First-principles data

## Cs2CuNbSe4 (cesium copper niobium selenide) in #70, 300 K
r²SCAN+rVV10 results
frequency at which the normalised accumulated lattice thermal conductivity for 100 nm crystallites reaches 50%: 33 cm⁻¹
frequency at which the normalised accumulated lattice thermal conductivity for 100 nm crystallites reaches 90%: 107 cm⁻¹

## YIn2AlS6 (yttrium indium aluminum sulfide) in #15, 300 K
r²SCAN+rVV10 results
frequency at which the normalised accumulated lattice thermal conductivity for 100 nm crystallites reaches 50%: 38 cm⁻¹
frequency at which the normalised accumulated lattice thermal conductivity for 100 nm crystallites reaches 90%: 159 cm⁻¹